DFT results

GGA-PBEsol gives anhydrous phase B (Mg₁₄Si₅O₂₄) (remark: without LO-TO splitting) a top optical phonon of 1019 cm-1.

DFT-LDA gives Mn2FePb3 (Cmmm) a net moment of 1.00 μB/atom.